First-principles data

- monoclinic O$_{2}$Zr, complex formed by an oxygen monovacancy and a scandium dopant on a zirconium site, charge 0, spin 1/2, on the O site with 3 Zr at a mean 2.09 Å, about C1 symmetry, nucleus: Zr with 6 O at 2.04 to 2.26 Å, with the most spin: DD-PBE0 on HSE06 geometries (remark: hardly checked against measurements for such a metal; the orbital term is left out, and may be large; the isotropic part lacks core polarization) anisotropic component (A∥ − A$_{iso}$)/2 of the ⁹¹Zr hyperfine tensor -14.9 MHz